DFT results

According to DFT-PBE, the (111) face of Ag3Pt in Pm-3m (6.9-Å-thick slab) (remark: doubtful: it includes the strain energy of another functional's geometry) has a γ_surf of 0.87 J m-2.